First-principles data

tetragonal BaTiO₃, substitutional As impurity at the O site, at the 1b Wyckoff position with 2 Ti nearest neighbours, average distance 2.05 Å; DFT (r2SCAN) (remark: the perfect host is probably unstable at 0 K); shortest As–Ti bond length, q = -1 2.26 angstrom; off-center displacement of As (charge state -1) 0.08 angstrom